First-principles data

## aqueous half-reaction [Ru(NH3)2(H2O)4]³⁺ + e⁻ ⇌ [Ru(NH3)2(H2O)4]²⁺
ωB97M-V/SMD//B3LYP-D4 with 12 explicit outer waters results
remark: the method's mean absolute error on like measurements is 0.19 V
standard redox potential (vs. SHE): 0.28 V

## aqueous half-reaction [Mn(OH)(H2O)5]²⁺ + e⁻ ⇌ [Mn(OH)(H2O)5]⁺
ωB97M-V/SMD//B3LYP-D4 with 12 explicit outer waters results
remark: the method's mean absolute error on like measurements is 0.19 V; a structure keeps a stray imaginary mode
standard redox potential (vs. SHE): 1.03 V

## aqueous half-reaction [Cu(OH)3(H2O)2]⁻ + H⁺ + e⁻ ⇌ [Cu(OH)2]⁻ + 3 H2O
ωB97M-V/SMD//B3LYP-D4 with 12 explicit outer waters results
remark: the method's mean absolute error on like measurements is 0.19 V
standard redox potential (vs. SHE): 0.55 V

## aqueous half-reaction [Cr(OH)(H2O)5]²⁺ + H⁺ + e⁻ ⇌ [Cr(H2O)6]²⁺
ωB97M-V/SMD//B3LYP-D4 with 12 explicit outer waters results
remark: the method's mean absolute error on like measurements is 0.19 V
standard redox potential (vs. SHE): -0.26 V

## aqueous half-reaction [MoO2(H2O)4]²⁺ + e⁻ ⇌ [MoO(OH)2(H2O)3]⁺
ωB97M-V/SMD//B3LYP-D4 with 12 explicit outer waters results
remark: the method's mean absolute error on like measurements is 0.19 V
standard redox potential (vs. SHE): 0.54 V

## aqueous half-reaction [MoOCl2(OH)(H2O)2] + e⁻ ⇌ [MoCl2(OH)3(H2O)]⁻
ωB97M-V/C-PCM//B3LYP-D4 with no outer waters and a literature proton hydration energy results
remark: the same calculation in ωB97M-V/SMD missed its lab check
standard redox potential (vs. SHE): 0.11 V

## aqueous half-reaction [Ce(C2H5NO2)(OH)(H2O)5]³⁺ + H2O + e⁻ ⇌ [Ce(C2H4NO2)(H2O)7]²⁺, ligand, in any protonation state: glycinate
PBE0-D3(BJ)/SMD//B3LYP-D4 with 12 explicit outer waters results
remark: the method's mean absolute error on like measurements is 0.19 V
standard redox potential (vs. SHE): 1.62 V

## aqueous half-reaction [MoOF3(OH)2]²⁻ + H⁺ + e⁻ ⇌ [MoF3(OH)3]²⁻
ωB97M-V/SMD//B3LYP-D4 with no outer waters results
remark: this method missed its lab check; the method's mean absolute error on like measurements is 0.49 V; a species may have a lower form
standard redox potential (vs. SHE): -0.29 V

## the aqueous half-reaction [TeOF5]⁻ + 2 H⁺ + 2 e⁻ ⇌ [TeF5]⁻ + H2O
PBE0-D3(BJ)/SMD//B3LYP-D4 with no outer waters results
remark: the same calculation in ωB97M-V/SMD missed its lab check; the method's mean absolute error on like measurements is 0.38 V
standard redox potential (vs. SHE): 1.37 V

## aqueous half-reaction [Cu(C2H8N2)(H2O)3]²⁺ + e⁻ ⇌ [Cu(C2H8N2)(H2O)]⁺ + 2 H2O, ligand, in any protonation state: ethylenediamine
PBE0-D3(BJ)/SMD//B3LYP-D4 with no outer waters and a literature proton hydration energy results
remark: the same calculation in ωB97M-V/SMD missed its lab check; the method's mean absolute error on like measurements is 0.38 V
standard redox potential (vs. SHE): 0.13 V

## aqueous half-reaction [Cu(OH)3(H2O)] + H2O + e⁻ ⇌ [Cu(OH)3(H2O)2]⁻
PBE0-D3(BJ)/SMD//B3LYP-D4 with 12 explicit outer waters results
remark: the method's mean absolute error on like measurements is 0.19 V
standard redox potential (vs. SHE): 1.67 V

## aqueous half-reaction [SnF2(OH)2(H2O)2] + 2 H⁺ + 2 e⁻ ⇌ [SnF2(H2O)] + 3 H2O
LC-ωPBE-D3(BJ)/SMD//B3LYP-D4 with no outer waters results
remark: the same calculation in ωB97M-V/SMD missed its lab check; the method's mean absolute error on like measurements is 0.44 V
standard redox potential (vs. SHE): 0.32 V